DFT results

With harmonic transition-state theory on optB88-vdW//rev-vdW-DF2, we obtain for the reaction Al(EtCp)(CH3)2* → Al(EtCp)(CH3)* + CH3* on Al/Ni-terminated NiAl(110) (remark: the same calculation in rev-vdW-DF2 missed its lab check on barriers) a log10 of the rate constant of the forward reaction in s⁻¹ at 200 °C of 13.0, a log10 of the rate constant of the forward reaction in s⁻¹ at 300 °C of 13.1, a log10 of the rate constant of the forward reaction in s⁻¹ at 400 °C of 13.1, a log10 of the site-normalized backward rate constant in s⁻¹ at unit coverages, 300 °C of 11.4 and a log10 of the reaction probability per incident gas molecule at 300 °C of 0.0.

With optB88-vdW//rev-vdW-DF2, we obtain for H loss from C6H6* to give H* and cyclic CCHCHCHCHCH* on Co(0001) (remark: the same calculation in rev-vdW-DF2 missed its lab check) an E_a from the adsorbed reactant of 1.06 eV and a transition-state energy referenced to the vapor-phase reactant of -0.36 eV.

With r2SCAN+rVV10, we obtain for a C atom (in C7H20NSi, which has no bond to the surface; bonded to 3 H and Si; one of 3 alike) of reacted SiMe3(NEt2) (turned into C7H20NSi (with H from the slab, with no bond to the surface)) on amorphous SiO2 with 4.1 OH groups/nm² (surface coverage 0.69 nm⁻²) (remark: one small patch, and a learned potential made the glass; the surface is metastable, as it has a lower form; other products may be lower) a d(C–H) of 1.09 angstrom, a d(C–Si) of 1.85 angstrom and a height along the surface normal, measured from the adsorbate-free slab's topmost heavy atom of 0.2 angstrom.

Calculations on vacancy-trapped oxygen in V (space group No. 229) with PBEsol on rescaled r2SCAN geometries (remark: not checked against measurements; run without spin, though r2SCAN would give the crystal moments) yield a common logarithm of the vacancy content per matrix atom that puts half of the O in O–vacancy complexes at 100 °C of -6.7, a common logarithm of the vacancy content per matrix atom that puts half of the O in O–vacancy complexes at 400 °C of -3.8 and a common logarithm of the vacancy content per matrix atom that puts half of the O in O–vacancy complexes at 800 °C of -2.5.

With rev-vdW-DF2, we obtain for C2H5* → CH3CH* + H* on Rh(211) (remark: this method missed its lab check) an E_a from the adsorbed reactant of 0.31 eV.

Calculations on an O vacancy near the interfaces of HfO2 over SiO2 on Si(110) (interface 2: first SiO2/HfO2 interface, depth in amorphous HfO2: 3.5 Å, nearest neighbors of site: 3 Hf) with TASK (remark: one site in one model; shallow levels aren't counted; the defect moves or rebonds away from this site; a lower structure may be missing) yield a thermodynamically stable charge state across the entire band gap of Si of 2 e.

With detailed balance with unit sticking on RPBE//rev-vdW-DF2, we obtain for AlHI2/CoAl(110) with mixed Al/Co termination (remark: the same calculation in rev-vdW-DF2 missed its lab check on binding energies; an adsorbate has partly split; some starts fell apart, so it may be short-lived) a base-10 logarithm of the desorption rate constant in s⁻¹ at 200 °C of -4.8, a base-10 logarithm of the desorption rate constant in s⁻¹ at 300 °C of -0.9 and a base-10 logarithm of the desorption rate constant in s⁻¹ at 400 °C of 1.7.

Calculations on Vac_{Al}-Mg_{Al} in α-Al2O3 (charge -1, spin 1/2, about C1 symmetry, nucleus: Al with 6 O at 1.82 to 1.99 Å, 1.92 Å from the atom with the most spin) with PBEsol on HSE06 geometries (remark: the ground state is unsure; the isotropic part lacks core polarization) yield a ²⁷Al Fermi contact coupling A_iso of -17.6 MHz and a ²⁷Al anisotropic hyperfine constant b (A∥ = a + 2b) of 0.71 MHz.